UBC (space group #63), neutral vacant B site, 24 atoms/cell by r²SCAN -> maximum change in position of a host atom 0.220 Å
ordered Sn₀.₁₂₅Ge₀.₈₇₅Se₀.₁₂₅Te₀.₈₇₅ (space group #1), neutral vacant Te site (site 2 of 7), 32 atoms/cell by GGA-PBEsol -> maximum change in position of a host atom 3.180 Å
GaMnLa₃S₇ (space group #173), neutral interstitial O atom, 24 atoms/cell by r²SCAN (remark: not the ground state) -> maximum change in position of a host atom 0.529 Å
Co₈NbTi₃ (space group #8), neutral vacant Ti site (next to 12 Co, 3 Nb and 1 Ti), 36 atoms/cell by r²SCAN -> maximum change in position of a host atom 0.332 Å
ordered Sn₀.₄₃₇₅Si₀.₀₆₂₅Ge₀.₅ (space group #8), neutral vacant Ge site (site 5 of 8), 48 atoms/cell by r²SCAN -> maximum change in position of a host atom 1.896 Å
Ca₃Ba₃As₂P₄ (space group #189), neutral interstitial O atom, 36 atoms/cell by r²SCAN -> maximum change in position of a host atom 0.227 Å
Mg2Pt6B (space group P4/mmm), neutral O interstitial, 36-atom cell by r²SCAN -> maximum change in position of a host atom 0.421 Å
Co3Ga2Al (space group P4/mmm), neutral O interstitial, 24-atom cell by GGA-PBEsol -> maximum change in position of a host atom 0.247 Å
PtCuPS2 (space group Cmc21), neutral Ar interstitial, 30-atom cell by GGA-PBEsol -> maximum change in position of a host atom 0.300 Å
VMnTlCl₆ (space group #149), neutral interstitial Cu atom, 27 atoms/cell by r²SCAN -> maximum change in position of a host atom 0.472 Å
Zn₄NbTi (space group #216), neutral interstitial B atom, 24 atoms/cell by r²SCAN -> maximum change in position of a host atom 0.393 Å
LiRuF6 (space group P312), neutral He interstitial, 24-atom cell by r²SCAN -> maximum change in position of a host atom 0.068 Å
Ni₃RuSi₈ (space group #69), neutral interstitial Ni, 24 atoms/cell by r²SCAN -> maximum change in position of a host atom 0.112 Å
Al₇Ni₂Co₅ (space group #12), neutral Ni on the Al site (next to 6 Al, 6 Co and 2 Ni), 28 atoms/cell by r²SCAN -> maximum change in position of a host atom 0.027 Å
Mo4C3Si (space group Pmm2), neutral N interstitial, 32-atom cell by r²SCAN -> maximum change in position of a host atom 0.676 Å
Al₂CuNiCo (space group #156), neutral interstitial Co, 30 atoms/cell by r²SCAN -> maximum change in position of a host atom 0.241 Å
β-CdUO₄, neutral interstitial O, 24 atoms/cell by GGA-PBEsol -> maximum change in position of a host atom 0.690 Å
Sc₃Si₅ (space group #1), neutral vacant Si site (6-fold site), 32 atoms/cell by r²SCAN -> maximum change in position of a host atom 0.184 Å
YSO (space group #64), neutral interstitial O, 36 atoms/cell by HSE -> maximum change in position of a host atom 0.467 Å
TaNbSi3C5 (space group P3m1), neutral Li interstitial, 40-atom cell by r²SCAN -> maximum change in position of a host atom 0.135 Å
TiMoAl6 (space group P4/mmm), neutral N interstitial, 32-atom cell by r²SCAN -> maximum change in position of a host atom 0.128 Å
Hf5VC2N4 (space group P3m1), neutral Hf-on-V antisite, 48-atom cell by r²SCAN (remark: doubtful: the cells may differ in a second way, such as a distortion that only some of them made, so their differences needn't come from the stated change) -> maximum change in position of a host atom 0.161 Å
Hf₂Ge (space group #189), neutral interstitial H atom, 27 atoms/cell by r²SCAN -> maximum change in position of a host atom 0.073 Å
MgCd6Te7 (space group Imm2), neutral Li interstitial, 28-atom cell by r²SCAN -> maximum change in position of a host atom 0.127 Å
Zn₄Pt₂Rh (space group #139), neutral interstitial Pt, 28 atoms/cell by r²SCAN -> maximum change in position of a host atom 0.086 Å
La2NTe (space group Cccm), neutral N interstitial, 32-atom cell by r²SCAN -> maximum change in position of a host atom 0.268 Å
hexagonal La₂O₃ (space group #164), neutral interstitial Li atom, 30 atoms/cell by r²SCAN -> maximum change in position of a host atom 0.387 Å
Zr₅Sb₃S (space group #162), neutral vacant Zr site (17-fold site), 54 atoms/cell by r²SCAN -> maximum change in position of a host atom 0.123 Å
AlScLa₂O₆ (space group #146), neutral interstitial Al, 30 atoms/cell by r²SCAN -> maximum change in position of a host atom 0.922 Å
In₃Cu₂Au₃Pd (space group #189), neutral interstitial N atom, 27 atoms/cell by r²SCAN -> maximum change in position of a host atom 0.467 Å
Sn₃AuSr₃ (space group #2), neutral Au on the Sn site (next to 2 Sn), 28 atoms/cell by r²SCAN -> maximum change in position of a host atom 0.113 Å
Ag₄PdSr (space group #216), neutral interstitial O atom, 24 atoms/cell by r²SCAN -> maximum change in position of a host atom 0.570 Å